DFT results

[r2SCAN meta-GGA] PdRh2Si3 [Pnma]: energy above competing phases = -4 meV/atom, cohesive energy = 5.59 eV/atom, states at Fermi level = 0.17 per eV per atom
[r2SCAN+U] InCoBaO4 [C2/c]: volume = 14.2 Å³/atom